We ran DFT (LDA) on H6SeSBr2 in No. 160 ((0001) in-plane biaxial strain of -1%) and found that its electron effective mass m* is 0.33 m₀.
When BaSnS3 in No. 63 is calculated with DFT-HSE06, the electron effective mass m* is 0.20 m₀.
When ordered H3In0.5Ga0.5NF3 in No. 8 is calculated with DFT (LDA), the electron effective mass m* is 0.56 m₀.
When BaAl2HfO6 in No. 155 is calculated with DFT (LDA), the electron effective mass m* is 0.53 m₀.
We ran DFT-PBEsol on Cs2KGaF6 in No. 225 ([001] axis strained uniaxially by +1%) and found that its electron effective mass m* is 0.48 m₀.
When ScBr2I in No. 12 ((001) in-plane biaxial strain of +1.2%) is calculated with rev-vdW-DF2, the electron effective mass m* is 1.25 m₀.
When SbAs3Te6 in P21/m (+3.6% biaxial strain in the (001) plane, other dimensions held) is calculated with DFT-r2SCAN, the electron effective mass m* is 0.19 m₀.
We ran r²SCAN+D3(BJ) on C6H14Cl4CoAs2 in No. 14 (remark: doubtful) and found that its electron effective mass m* is 6.35 m₀.
When RbKNaP in No. 186 is calculated with SOGGA, the electron effective mass m* is 0.12 m₀.
We ran DFT-r2SCAN on WAlO4 in No. 12 ((001) in-plane biaxial strain of -1.2%) (remark: doubtful) and found that its electron effective mass m* is 3.33 m₀.
When Cs2PbF2Cl4 in I4/mmm is calculated with DFT-HSE06, the electron effective mass m* is 0.76 m₀.
When ordered Rb1.5K0.5ZnPb in No. 6 ((001) plane strained biaxially by -2.25%, remaining dimensions unchanged) is calculated with DFT-PBEsol, the electron effective mass m* is 0.31 m₀.
We ran AM05 on monoclinic indium orthoniobate ((001) in-plane biaxial strain of -2%) and found that its electron effective mass m* is 1.14 m₀.
When Li2GeCl4 in No. 139 (at the lattice parameters of Li2GeBr4) is calculated with BEEF-vdW, the electron effective mass m* is 0.39 m₀.
We ran DFT-PBEsol on CuZn2AlTe4 in Aem2 and found that its electron effective mass m* is 0.10 m₀.
We ran rev-vdW-DF2 on osmium tetraoxide in No. 121 (at a pressure of 2 GPa) and found that its electron effective mass m* is 1.75 m₀.
When HfZr3Se12 in Cm (-1.5% uniaxial strain along [010]) is calculated with r²SCAN+D3(BJ), the electron effective mass m* is 0.42 m₀.
When scheelite-type LuVO4 in I41/a is calculated with DFT-PBEsol, the electron effective mass m* is 2.07 m₀.
We ran LAK on KBaBi in No. 216 and found that its electron effective mass m* is 0.20 m₀.
When Pb3Hg2S4Se in I-4m2 (on the lattice of Cd3Hg2S4Se) is calculated with revTPSS (remark: doubtful), the electron effective mass m* is 0.52 m₀.
We ran DFT-r2SCAN on PbIn2SnO6 in No. 148 and found that its electron effective mass m* is 0.30 m₀.
When Bi12HfO20 in No. 197 ((001) in-plane biaxial strain of +3.6%) is calculated with DFT-PBEsol, the electron effective mass m* is 0.52 m₀.
When BiAs7O12 in P1 is calculated with DFT (LDA), the electron effective mass m* is 1.07 m₀.
We ran DFT (LDA) on C4H8N10O8 in P-1 (at 1 GPa) (remark: doubtful) and found that its electron effective mass m* is 4.24 m₀.
When In2PbCl2Br2 in C2/m (-2.4% biaxial strain in the (001) plane) is calculated with r²SCAN+rVV10, the electron effective mass m* is 0.57 m₀.
We ran DFT-PBEsol on ordered Ga0.8Al0.2P0.4As0.6 in No. 44 ((010) in-plane biaxial strain of +1.2%) and found that its electron effective mass m* is 0.07 m₀.
When tetragonal CaTiO3 in I4/mcm (-2.25% uniaxial strain along [001]) is calculated with SCAN (remark: doubtful), the electron effective mass m* is 0.78 m₀.
When CsKInBi in No. 160 (at a pressure of 1.5 GPa) is calculated with DFT-r2SCAN, the electron effective mass m* is 0.39 m₀.
We ran r²SCAN+D4 on Sr2AuP in No. 160 and found that its electron effective mass m* is 0.40 m₀.
When Au2Al2GeO6 in No. 12 is calculated with DFT-PBEsol, the electron effective mass m* is 0.58 m₀.
We ran DFT (LDA) on hafnium(IV) oxide in No. 31 and found that its electron effective mass m* is 1.12 m₀.
We ran DFT-PBEsol on SrMnSeO6 in No. 149 and found that its electron effective mass m* is 0.79 m₀.